Calculated properties

amorphous Ga2O3, Ga atom (with a share of the trapped electrons; neighbours O at 1.83, 1.89 and 1.95 Å; nearest metal Ga at 2.52 Å; 1.42 Å from the defect) at an O vacancy (charge 0; the missing O was bonded to 3 Ga; nearest metals Ga at 1.4 Å, Ga at 1.8 Å, Ga at 2.2 Å, Ga at 2.8 Å and Ga at 3.0 Å); HSE06 on r2SCAN geometries (remark: such values missed their lab check; a learned potential made the glass); quadrupole coupling C_Q of ⁷¹Ga 19.7 MHz; field-gradient asymmetry η 0.62
hydroxylated m-HfO2(-111) surface (OH coverage: 2.3 nm⁻² terminal, 2.3 nm⁻² bridging), band of the O-H stretch of hydrogen-bonded OH bonded to two Hf (one mode per cell) at the reacting site after the step O-H* + RuCp2 → O-Ru(C5H5)* + CpH, cell area 1.3 nm²; r2SCAN+rVV10 (remark: such values missed their lab check in r2SCAN+rVV10; the product may have lower forms; rough for a hydrogen-bonded group); anharmonic wavenumber (Morse estimate) 3008 cm-1
bare Pt(111), surface Pt atom (bonded to H and 9 Pt; level with the adsorbate-free surface's top heavy atom; one of 3 alike) beside the adsorbed product of the step Pt(MeCp)Me3 → C9H15Pt* + H* (Pt(MeCp)Me3 dissociates at a C-H bond of the ring's methyl), coverage 0.94 per nm²; PBEsol ΔSCF on r2SCAN+rVV10 geometries (remark: its lab check passed, but had no case like this; the program warned about the relaxation's electronic state; the product may have lower forms); core-level Pt 4f7/2 binding energy (from the Fermi level, calibrated to one measured line) 70.86 eV; core-level Pt 4f7/2 binding-energy shift (relative to the substrate's own line) -0.20 eV
indium gallium oxide (amorphous, 1 In per 1 Ga), O atom (bonded to 3 In and 1 Ga at 2.07 to 2.19 Å), undefected host, quenched structure no. 8; LAK on r2SCAN geometries (remark: such values missed their lab check; a learned potential made the glass); quadrupole coupling C_Q of ¹⁷O 1.64 MHz
bcc Mo Σ19 (116)[1-10] symmetric tilt grain boundary containing V, one solute per 0.61 nm² of boundary area; r2SCAN (remark: not checked against measurements); free-surface segregation energy from a substitutional site in bulk Mo (negative if bound) (solute at its most stable site on either fracture surface) -0.07 eV
GaN/SiO2 heterostructure formed on the polar surfaces of GaN, Ga atom (bonded to 2 N at 1.89 to 1.95 Å and 2 O at 1.98 to 2.00 Å; bonded to the added O; 0.8 Å into the GaN from the interface at the Ga face (0001) of GaN) at an N vacancy with added O (charge +1; 1.3 Å into the GaN from the interface at the Ga face (0001) of GaN) in a stack; HSE06 (remark: one small model of the interface); intrinsic-atomic-orbital (IAO) charge of Ga (ground state) 1.04 e
cubic Y2O3 [Ia-3], Co on Y's site, charge +2, spin 3, on the Y site with 6 O at a mean 2.28 Å, about C1 symmetry, nucleus: Co with 4 O at 1.83 to 1.85 Å, part of the defect and with the most spin; DD-PBE0 on HSE06 geometries (remark: transition-metal guests' couplings missed their lab check; a lower, rearranged state exists; the orbital term is left out, and may be large); isotropic ⁵⁹Co hyperfine coupling a -143 MHz; axial ⁵⁹Co hyperfine coupling b (A∥ = a + 2b) 1.26 MHz
regular C-C bond with added NH near the interface of SiO2 on the polar faces of 4H-SiC (model 4), interface 1 (SiO2 on the silicon face, (0001), of 4H-SiC), 1.1 Å into the 4H-SiC; r2SCAN (remark: one site in one model; the defect moves or rebonds away from this site; this method missed its lab check); N-H bond length (charge state 0) 1.009 Å; harmonic N-H stretch wavenumber (charge state 0) 3570 cm-1; anharmonic N-H stretch wavenumber (charge state 0) 3423 cm-1; harmonic N-D stretch wavenumber (charge state 0) 2608 cm-1; anharmonic N-D stretch wavenumber (charge state 0) 2529 cm-1
C_O + H near the interface of amorphous SiO2 on amorphous InGaZnO4, 6.4 Å from interface 2 on the amorphous InGaZnO4 side; HISS (remark: one site in one model; one charge is only metastable; the glass itself may hold the carrier; includes a wider rearrangement of the stack; an unsure charge correction; its depth differs with its charge; the same calculation in HSE06 missed its lab check); transition level above valence band of amorphous InGaZnO4 (+6/+5) -0.69 eV; transition level above valence band of amorphous InGaZnO4 (+5/+3) 3.69 eV
isolated Al adatom on Ag(111) at an A step (square microfacet); transition-state theory on PBEsol with r2SCAN+rVV10's prefactor (remark: the same calculation in r2SCAN+rVV10 missed its lab check on barriers; the adatom is metastable, as it's lower once it enters or rearranges the surface); rate per path of hopping along the step's foot (25 °C) 220000 s⁻¹; rate per path of hopping along the step's foot (100 °C) 6.7e+06 s⁻¹; rate per path of hopping along the step's foot (250 °C) 3.4e+08 s⁻¹; rate per path of hopping along the step's foot (400 °C) 3e+09 s⁻¹
Ru(dmpd)2 adsorbed on Ru(0001), dmpd: 2,4-dimethylpentadienyl; rev-vdW-DF2 (remark: this method missed its lab check on binding energies); harmonic free energy of adsorption at 10 Pa (200 °C) -0.21 eV; harmonic free energy of adsorption at 10 Pa (300 °C) 0.07 eV; harmonic free energy of adsorption at 10 Pa (400 °C) 0.34 eV
gallium nitride (GaN), As–P defect pair (As_N–P_N), lowest-energy configuration for each charge state; HSE06 (remark: not checked against measurements); relaxation volume (charge 0) 31.7 Å³; slope of the formation energy with tensile biaxial strain in the (001) plane (charge 0) -571 meV/%; slope of the formation energy with tensile strain under uniaxial stress along [100] (charge 0, minimum over orientations) -198 meV/%; slope of the formation energy with tensile strain under uniaxial stress along [100] (charge 0, maximum over orientations) -186 meV/%
Hf-doped BaZrO3 perovskite (4 Hf replacing Zr per 8 f.u.), unstressed P42/mmc structure, one quasi-random configuration, a ≤ b ≤ c in pseudocubic notation; r2SCAN+rVV10 (remark: this method missed its lab check); soft-mode frequency along a 111 cm-1; soft-mode frequency along b 111 cm-1; soft-mode frequency along c 114 cm-1; soft-mode share of the ionic permittivity along a 0.28; soft-mode share of the ionic permittivity along b 0.28; soft-mode share of the ionic permittivity along c 0.36
Al(CH2CHCH2) surface species on a Ni2Al3(10-11) slab with aluminum termination; RPBE//rev-vdW-DF2 (remark: the same calculation in rev-vdW-DF2 missed its lab check); formation energy (against Al(s), CH4(g) and H2(g)) 3.04 eV
anatase TiO2 [I41/amd], Zr on Ti's site; HSE06 (remark: a further charge may be stable); only stable charge 0.00 e
a-InGaZnO (In:Ga:Zn = 3:1:1), O atom (bonded to 2 In, 1 Ga and 1 Zn; 3.04 Å from the defect) at an O vacancy holding one H (charge -1; as H on metal; the missing O was bonded to 2 In and 2 Zn; nearest metals Zn at 1.7 Å, Zn at 1.9 Å, In at 2.4 Å, Zn at 2.5 Å and Ga at 3.2 Å); r2SCAN (remark: not checked against measurements; a learned potential made the glass; it may ionize in a larger cell; metals trap two of the electrons, and in HSE06 such forms are almost never as stable as charge +1; includes a lasting rearrangement of the glass; without the cell's charged background, about 0.2 eV higher per unit of positive charge; with the core hole its sign may differ); initial-state O 1s binding-energy shift (relative to its element's mean in the defect-free film) 0.75 eV; initial-state O 1s binding-energy shift (relative to the same atom without the defect) 0.08 eV
zinc- and titanium-codoped wurtzite GaN, with 8.33% and 8.33% of cation sites occupied, respectively, (0001) epitaxial film, biaxial strain of -2%, alloy modelled by one Ga40Zn4Ti4N48 SQS, spatially uniform P reversal passing through hexagonal BN-like layers; r2SCAN (remark: not checked against measurements); switching barrier 566.7 meV per formula unit; energy of the reversed state relative to the start, with the dopants left in place 2.2 meV per formula unit; spontaneous polarization (half the charge switched along c) 139.6 μC/cm²
aqueous etching of the Ge-Ge bond of a corner Ge(OH)-Ge on a ten-atom germanium cage capped with H (a cluster model of a (111) germanium face) by HF2⁻, microsolvated by 3 extra waters, 1 mol/L etchant, associative route, not the most favorable path found; ωB97M-V/SMD//B3LYP-D4 (remark: this method missed its lab check; rough, as a constrained structure stands in for a saddle; ωB97M-V's barriers for Ge and SiGe are far above those from measured etch rates); Gibbs energy barrier at 25 °C (largest rise from the reactants or any minimum reached first) 130.5 kJ/mol
the gas-phase silylation Ta((CH3)3CN)(N(CH3)2)3 + SiHCl3 → Ta((CH3)3CN)(N(CH3)2)2(SiCl3) + HN(CH3)2; PW6B95-D3(BJ) on a saddle from the learned potential OrbMol-v2 (remark: not checked against measurements; DFT didn't confirm this saddle); transition-state electronic energy relative to the separated reactants (singlet path, step 2 of 2) 29.2 kJ/mol
indium gallium oxide (amorphous, 2 In per 1 Ga), O atom (bonded to 4 In; 3.88 Å from the defect) at an O vacancy (charge 0; the missing O was bonded to 2 In and 1 Ga; nearest metals In at 1.6 Å, Ga at 1.7 Å, In at 2.6 Å, In at 3.3 Å and In at 3.6 Å); r2SCAN (remark: not checked against measurements; a learned potential made the glass; with the core hole its sign may differ); initial-state O 1s binding-energy shift (relative to its element's mean in the defect-free film) 0.15 eV; initial-state O 1s binding-energy shift (relative to the same atom without the defect) -0.32 eV
rhombohedral germanium telluride (GeTe) [R3m], polar rhombohedral structure, uniaxial tension along [2-1-10], other stresses relaxed; r2SCAN; Young's modulus (at small strain) 65 GPa
orthorhombic rhodium silicide (RhSi) [Pnma], interstitial Cl (Cl_i), alternative low-energy site, Cl kicks out a host Si atom and occupies its site, coordinated by 6 Rh and 1 Si, 0.48 Å from the nearest ideal Si position, with host Si displaced off-lattice; PBEsol on rescaled r2SCAN geometries (remark: not checked against measurements); relative energy (above r2SCAN's most stable site, which has Cl next to 4 Rh and 3 Si, host Si displaced off the lattice sites; without zero-point energy) 0.29 eV
the reaction Ir(acac)(CO)* → Ir(CO)* + acac* on Si-terminated IrSi(011) (axes b < a < c), acac: acetylacetonate; rev-vdW-DF2 (remark: DFT didn't follow the whole path); Ir-C distance in the transition state (breaking bond) 3.04 Å; magnitude of the transition state's imaginary frequency (rigid slab) 25 cm-1; zero-point correction to the forward barrier -0.04 eV
low-cristobalite SiO2(101) (single-silanol coverage: 4.9 nm⁻²), band of the bend of OH bonded to Hf (one mode per cell) at the reacting site after the step O-Hf(OMe)3* + H2O → O-Hf(OH)(OMe)2* + MeOH (earlier: Hf(OMe)4 monomer binds at O-H and loses OMe as MeOH), cell area 1.6 nm²; PBEsol (remark: such values missed their lab check in r2SCAN+rVV10; the product may have lower forms; less sure, as it couples to atoms that were held); harmonic wavenumber 741 cm-1